First-principles data

* VB3 [R-3m, rhombohedral], neutral native boron interstitial (B_i), 32-atom cell: PBEsol density of states N(E) averaged over approximately E_F ± 0.4 eV 0.222 states/eV per atom
* UCo3 [C2/m]: rVV10 density of states N(E) averaged over approximately E_F ± 0.4 eV 1.627 states/eV per atom
* rocksalt GaSb: LAK density of states N(E) averaged over approximately E_F ± 0.4 eV 0.505 states/eV per atom
* MnAu5In [P4/mmm, tetragonal]: r²SCAN density of states N(E) averaged over approximately E_F ± 0.4 eV 0.358 states/eV per atom, spin polarisation in the vicinity of the Fermi level -16.55 %, highest spin moment of any atom 4.336 μ_B
* Y2MnIr4Si3 [P-4m2, tetragonal]: HSE06 (remark: not the ground state) density of states N(E) averaged over approximately E_F ± 0.4 eV 0.390 states/eV per atom, spin polarisation in the vicinity of the Fermi level -1.35 %, highest spin moment of any atom 4.018 μ_B
* Ca2Ag3Ga4Al [P-4m2, tetragonal], neutral vacant silver site (VAg) (8-fold site), 30-atom cell: PBEsol density of states N(E) averaged over approximately E_F ± 0.4 eV 0.449 states/eV per atom
* Ba3Sr [P-6m2, hexagonal], lanthanum replacing barium (LaBa) (next to 12 Ba), 1 in 27: PBEsol density of states N(E) averaged over approximately E_F ± 0.4 eV 1.642 states/eV per atom
* Y7Rh3 [P63mc, hexagonal], zirconium replacing yttrium (ZrY) (site 1 of 3), 1 in 28: PBEsol density of states N(E) averaged over approximately E_F ± 0.4 eV 1.093 states/eV per atom
* Ag5ZnIn [P4/mmm, tetragonal], tin replacing indium (SnIn), 1 in 4: r²SCAN density of states N(E) averaged over approximately E_F ± 0.4 eV 0.330 states/eV per atom
* Ti4W4C5 [R3m], O substituting for C (site 2 of 3), 1 in 10: HSE06 density of states N(E) averaged over approximately E_F ± 0.4 eV 0.360 states/eV per atom
* AgSO4 [I-4]: LDA density of states N(E) averaged over approximately E_F ± 0.4 eV 0.404 states/eV per atom
* Ag4Cu3Al [P3m1, trigonal], cadmium replacing aluminum (CdAl), 1 in 4: vdW-DF3-opt2 density of states N(E) averaged over approximately E_F ± 0.4 eV 0.290 states/eV per atom
* LaRu2Ga3 [P6/mmm], Ge substituting for Ga, 1 in 18: r²SCAN density of states N(E) averaged over approximately E_F ± 0.4 eV 0.751 states/eV per atom
* hexagonal NbB2: PBEsol density of states N(E) averaged over approximately E_F ± 0.4 eV 0.322 states/eV per atom
* Ti2NbCo2Al3 [Pmm2, orthorhombic], neutral niobium on the aluminum site (NbAl) (next to 4 Al, 2 Nb and 6 Ti), 32-atom cell: r²SCAN density of states N(E) averaged over approximately E_F ± 0.4 eV 0.706 states/eV per atom, spin polarisation in the vicinity of the Fermi level 13.38 %, total spin moment m_s of the cell 5.771 μ_B, highest spin moment of any atom 1.211 μ_B
* Fe4Pt3Ni5 [Pm, monoclinic], neutral vacant nickel site (VNi) (site 3 of 3), 24-atom cell: r²SCAN density of states N(E) averaged over approximately E_F ± 0.4 eV 0.727 states/eV per atom, spin polarisation in the vicinity of the Fermi level -59.35 %, total spin moment m_s of the cell 34.15 μ_B, highest spin moment of any atom 3.212 μ_B
* LuFe2 [P63/mmc, hexagonal], titanium replacing lutetium (TiLu), 25% Ti: PBEsol (remark: doubtful) density of states N(E) averaged over approximately E_F ± 0.4 eV 0.964 states/eV per atom, spin polarisation in the vicinity of the Fermi level 0.34 %, total spin moment m_s of the cell 10.64 μ_B, highest spin moment of any atom 1.650 μ_B
* HfNi2Si2 [P4/nmm, tetragonal], neutral vacant hafnium site (VHf), 40-atom cell: SG4 density of states N(E) averaged over approximately E_F ± 0.4 eV 0.490 states/eV per atom
* Y4Ir4Ga [C2/m], neutral Ga-on-Ir antisite (9-fold site), 27-atom cell: HSE06 density of states N(E) averaged over approximately E_F ± 0.4 eV 0.487 states/eV per atom
* Nb3Ir [Pm-3n]: TM density of states N(E) averaged over approximately E_F ± 0.4 eV 0.752 states/eV per atom
* gamma′-TaCo3, magnesium replacing tantalum (MgTa), 1 in 8: HSE03 density of states N(E) averaged over approximately E_F ± 0.4 eV 0.362 states/eV per atom
* HfNb2WN4 [P-6m2, hexagonal], neutral native nitrogen interstitial (N_i), 32-atom cell: r²SCAN density of states N(E) averaged over approximately E_F ± 0.4 eV 0.297 states/eV per atom
* Hf2NbPd9 [P4/mmm, tetragonal], neutral vacant hafnium site (VHf), 24-atom cell: TM density of states N(E) averaged over approximately E_F ± 0.4 eV 0.300 states/eV per atom
* NbWV2O8 [Cm, monoclinic]: SOGGA density of states N(E) averaged over approximately E_F ± 0.4 eV 0.442 states/eV per atom, spin polarisation in the vicinity of the Fermi level 74.53 %, highest spin moment of any atom 1.908 μ_B